Simulation summary

When substitutional vanadium on the Al site in α-aluminum(III) oxide (net charge +2 e) is calculated with r2SCAN, the on-site force constant of V along the softest direction is 28.7 eV/Å², the middle eigenvalue of the on-site force-constant matrix of V is 35.3 eV/Å² and the on-site spring constant k_max of vanadium in the direction of greatest stiffness is 35.3 eV/Å².
We ran harmonic transition-state theory on RPBE//rev-vdW-DF2 on the decomposition of AlCl3* to AlCl2* + Cl* over Al/Ir-terminated IrAl(110) in the presence of preadsorbed atomic fluorine (9.8 atoms/nm²) (1.02 nm² surface supercell) (remark: the surface itself rearranges; the layer rearranges into a lower form than its reference; an adsorbed state may be short-lived; it may split as it lands; the layer has a lower arrangement that the search missed; counts from the reactant's rearranged layer; the search may have missed a lower arrangement of the layer; may include a further rebuilding of the surface; may be too fast, as any rise to the separated fragments isn't counted) and found that its log10 of the forward rate constant in s⁻¹ at 200 °C is 12.0, its log10 of the forward rate constant in s⁻¹ at 300 °C is 12.1 and its log10 of the forward rate constant in s⁻¹ at 400 °C is 12.2.
When the C–Hf complex (C_O–Hf_Zr) in monoclinic zirconium(IV) oxide (P21/c) (charge +1, spin 1/2, on the O site with 3 Zr at a mean 2.09 Å, about C1 symmetry, nucleus: O with 3 Zr at 2.13 to 2.29 Å and 1 Hf at 2.14 Å, 2.68 Å from the atom with the most spin) is calculated with PBEsol on HSE06 geometries, the isotropic hyperfine interaction with the oxygen-17 nucleus is -5.07 MHz, the anisotropic part b of the ¹⁷O hyperfine interaction (A∥ = a_iso + 2b) is -2.05 MHz, the ¹⁷O quadrupole coupling constant is -0.77 MHz and the site spin magnetisation (Voronoi-cell integration) is 0.015 electrons.
When terbium-doped ZrO2 in the polar Pca2_1 phase, Tb on 12.5% of cation sites with compensating V_O on 3.12% of O sites (fully relaxed Zr28Tb4O62 supercell, one special quasi-random structure) is calculated with r2SCAN+rVV10 (remark: a more distorted form of the stress-free polar phase is lower), the volume per cation is 34.86 Å³ and the mean polar displacement of the anions from their fluorite sites is 0.241 Å.
When the saddle point for F migration into the Si-terminated (111) surface of NiSi2 (9.8 atoms of F per nm² adsorbed (5 per cell), weakest-bound atom between its most favourable site at most 2.58 Å below the surface and its most favourable site 2.58–5.16 Å below, the others remaining on the surface) is calculated with rev-vdW-DF2 (remark: a whole plane shifted sideways, so it may depend on the slab's size), the F vib. freq. (fixed host, lower of 2 modes ⊥ to path) is 275 cm^-1 and the higher of the two F vibrational frequencies perpendicular to the path (host atoms fixed) is 435 cm^-1.
When the elementary step SiH3CH3* → CH3* + SiH3* on CoSi2(110) with mixed Co/Si termination is calculated with RPBE//rev-vdW-DF2 (remark: it probably has a faster way to split; only an estimate, as no saddle converged), the apparent activation barrier, referenced to the gas-phase reactant is 1.06 eV.
When substitutional Zn on the Si site (Zn_Si) in 4H-carborundum (4H polytype, Si(h) site, q = -1, 1 unpaired electron, no phonon-carrier scattering, directionally averaged) is calculated with HSE06 (partly with r2SCAN force constants) + T-matrix and Boltzmann transport (remark: the same calculation in r2SCAN missed its lab check on dopants that give free carriers; the defect's scattering is probably a little low; leaves out scattering by the defect's spin or reorientation; rough, as it's largely extrapolated to long waves; rough, as its electronic state depends on the k-points), the 300 K lattice thermal conductivity at a defect density of 1E21 cm-3 is 73.6 W/mK.
When α-phase Ga2O3 (R-3c) where Zr occupies 1.56% of the Ga sites, dopant density 6.5 × 10²⁰ cm⁻³ (without spin-orbit coupling, periodic arrangement of neutral dopant atoms, undoped bulk r2SCAN cell dimensions) is calculated with LAK on r2SCAN geometries (remark: the same calculation in HSE06 missed its lab check), the theoretical Eg(doped) − Eg(undoped), taken between host-like band edges is 0.060 eV.